First-principles data

Crystal & System & Functional & Remark & Reaction energy from total electronic energies [eV] & Reaction free energy at 200 °C with each gas at 1 bar [eV] & Reaction free energy at 300 °C with each gas at 1 bar [eV] & Reaction free energy at 400 °C with each gas at 1 bar [eV] \\
\hline
the reaction Ru(C6H6)(tmm)(g) + 8 O3(g) → Ru(s) + C6H6(g) + 4 CO2(g) + 3 H2(g) + 8 O2(g) & tmm: trimethylenemethane & optB88-vdW//rev-vdW-DF2 & this method missed its lab check, putting depositions too far uphill & -28.43 & -33.32 & -34.26 & -35.19 \\
reaction 2 MoO2Cl2(g) → Mo(s) + MoCl4(g) + 2 O2(g) & - & r2SCAN+rVV10//rev-vdW-DF2 & this method missed its lab check, putting depositions too far uphill & 9.74 & 9.00 & 8.86 & 8.71 \\